| compound | symmetry | case | method | result |
|---|---|---|---|---|
| Y₂C₃ | I4̄3d, no. 220 | -1% uniaxial strain along [110] | mBEEF | electronic DOS in a window of about ±0.4 eV centered on the Fermi energy 0.277 states/eV per atom; energy relative to the unstrained structure -3.575 meV/atom; applied uniaxial stress (σ > 0 for tension) -1.247 GPa |
| Ni₁₂LaB₆ | R3̄m, no. 166 | - | DFT-HSE06 | electronic DOS in a window of about ±0.4 eV centered on the Fermi energy 0.346 states/eV per atom |
| μ-Co₇Nb₆ | - | - | optB88-vdW | electronic DOS in a window of about ±0.4 eV centered on the Fermi energy 1.404 states/eV per atom; spin polarization around the Fermi energy -2.94 %; maximum site-projected spin moment 0.791 Bohr magnetons |
| AlCo₂Si | Fm3̄m, no. 225 | spins ferromagnetic | WC | electronic DOS in a window of about ±0.4 eV centered on the Fermi energy 0.471 states/eV per atom; spin polarization around the Fermi energy 14.05 %; maximum site-projected spin moment 0.573 Bohr magnetons |
| RhPd₃La₄ | P1̄, no. 2 | +2% biaxial strain in the (001) plane | WC | electronic DOS in a window of about ±0.4 eV centered on the Fermi energy 0.717 states/eV per atom |
| AlCuPtMn | F4̄3m, no. 216 | spins up-up-down-down | DFT-PBEsol | electronic DOS in a window of about ±0.4 eV centered on the Fermi energy 0.532 states/eV per atom; maximum site-projected spin moment 3.486 Bohr magnetons |
| Nb4Mn2Ir4NiPtAl4 | I-42m | - | DFT-HSE06 | electronic DOS in a window of about ±0.4 eV centered on the Fermi energy 0.423 states/eV per atom |
| Sn₄Rh | P3₁21, no. 152 | at 2 GPa | HISS | electronic DOS in a window of about ±0.4 eV centered on the Fermi energy 0.227 states/eV per atom |
| Cu2SnSeTe2 | Cmc21 | on the lattice of Cu2GeSeTe2 | DFT-PBEsol | electronic DOS in a window of about ±0.4 eV centered on the Fermi energy 0.271 states/eV per atom |
| Co3Au3Sn2 | Pm | - | DFT-r2SCAN | electronic DOS in a window of about ±0.4 eV centered on the Fermi energy 0.562 states/eV per atom; maximum site-projected spin moment 1.701 Bohr magnetons |
| Hf4Ni4BiSb3 | Amm2 | - | r2SCAN+D3(BJ) | electronic DOS in a window of about ±0.4 eV centered on the Fermi energy 0.559 states/eV per atom; ΔE relative to the Fmm2 configuration 2.764 meV/atom |
| Bi₂NiO₆ | P4₂/mnm, no. 136 | spins alternating (001) planes | DFT-PBEsol | electronic DOS in a window of about ±0.4 eV centered on the Fermi energy 0.380 states/eV per atom; maximum site-projected spin moment 0.636 Bohr magnetons; E − E(FM start) 2.91 meV per Ni atom |
| In₅BP₆ | C2/m, no. 12 | at 20 GPa | DFT-PBEsol | electronic DOS in a window of about ±0.4 eV centered on the Fermi energy 0.341 states/eV per atom |
| VTe₅ | Cmcm, no. 63 | - | BEEF-vdW | electronic DOS in a window of about ±0.4 eV centered on the Fermi energy 0.357 states/eV per atom; spin polarization around the Fermi energy 44.30 %; maximum site-projected spin moment 1.275 Bohr magnetons |
| Si₂CGe | Cmm2, no. 35 | - | DFT-PBEsol | electronic DOS in a window of about ±0.4 eV centered on the Fermi energy 0.084 states/eV per atom |
| Cs2CoF5 | P4/mmm | - | DFT-r2SCAN | electronic DOS in a window of about ±0.4 eV centered on the Fermi energy 0.354 states/eV per atom; maximum site-projected spin moment 3.145 Bohr magnetons |
| MgTi2O4 | Fd-3m | - | DFT-PBEsol | electronic DOS in a window of about ±0.4 eV centered on the Fermi energy 0.569 states/eV per atom; spin polarization around the Fermi energy 6.75 %; maximum site-projected spin moment 0.114 Bohr magnetons |
| Ta8Co2AlGa | P422 | -3% biaxial strain in the (001) plane, other dimensions held | DFT-r2SCAN | electronic DOS in a window of about ±0.4 eV centered on the Fermi energy 0.696 states/eV per atom; energy relative to the unstrained structure 49.40 meV/atom; mean biaxial stress (tension positive) -17.26 GPa |
| AlIn₅P₃Sb₃ | Amm2, no. 38 | +2.4% uniaxial strain along [010] | DFT (LDA) | electronic DOS in a window of about ±0.4 eV centered on the Fermi energy 0.392 states/eV per atom |
| HfCrCN | Fdd2, no. 43 | - | GAM | electronic DOS in a window of about ±0.4 eV centered on the Fermi energy 0.331 states/eV per atom; spin polarization around the Fermi energy 61.69 %; maximum site-projected spin moment 2.801 Bohr magnetons |
| Au₃Cu₅Co₂Fe₂ | Cm, no. 8 | on the lattice of Fe2Co2Ni5Au3 | DFT-HSE06 | electronic DOS in a window of about ±0.4 eV centered on the Fermi energy 0.281 states/eV per atom; spin polarization around the Fermi energy -25.23 %; maximum site-projected spin moment 3.276 Bohr magnetons |
| Sn3Si5C8 | P3m1 | at 1.5 GPa | DFT-HSE06 | electronic DOS in a window of about ±0.4 eV centered on the Fermi energy 0.134 states/eV per atom |
| AuV | P4/mmm, no. 123 | - | DFT-r2SCAN | electronic DOS in a window of about ±0.4 eV centered on the Fermi energy 0.864 states/eV per atom; maximum site-projected spin moment 1.882 Bohr magnetons |
| Hf4CAs | I41md | - | DFT-PBEsol | electronic DOS in a window of about ±0.4 eV centered on the Fermi energy 0.442 states/eV per atom |
| Zr3HfAl2C2 | P-3m1 | - | DFT-r2SCAN | electronic DOS in a window of about ±0.4 eV centered on the Fermi energy 0.339 states/eV per atom |
| Nb₃TiS₄Se₄ | P3m1, no. 156 | at 1.5 GPa | r2SCAN+D3(BJ)-ATM | electronic DOS in a window of about ±0.4 eV centered on the Fermi energy 0.363 states/eV per atom; spin polarization around the Fermi energy -35.98 %; maximum site-projected spin moment 0.534 Bohr magnetons |
| ordered Hf₀.₂₅Ti₀.₂₅Zr₀.₅TaGe | P4mm, no. 99 | - | HSEsol | electronic DOS in a window of about ±0.4 eV centered on the Fermi energy 0.363 states/eV per atom |
| Ti₃NbSe₆Te₂ | P3m1, no. 156 | - | r2SCAN+D3(BJ) | electronic DOS in a window of about ±0.4 eV centered on the Fermi energy 0.508 states/eV per atom |
| ScGeTe₄ | Cmc2₁, no. 36 | at 3 GPa | v2-sregTM | electronic DOS in a window of about ±0.4 eV centered on the Fermi energy 0.394 states/eV per atom |
| AlTi₃N₂ MAX phase | - | - | r2SCAN+rVV10 | electronic DOS in a window of about ±0.4 eV centered on the Fermi energy 0.436 states/eV per atom |
| Ni₇W₆ | R3̄m, no. 166 | +1% biaxial strain in the (0001) plane | DFT-PBEsol | electronic DOS in a window of about ±0.4 eV centered on the Fermi energy 1.092 states/eV per atom; energy relative to the unstrained structure 4.414 meV/atom; mean biaxial stress (tension positive) 5.529 GPa |
| TaZr₂HfSe₈ | P2/m, no. 10 | +2.4% uniaxial strain along [100] | r2SCAN+D3(BJ) | electronic DOS in a window of about ±0.4 eV centered on the Fermi energy 0.312 states/eV per atom; energy relative to the unstrained structure 5.045 meV/atom; applied uniaxial stress (σ > 0 for tension) 2.757 GPa |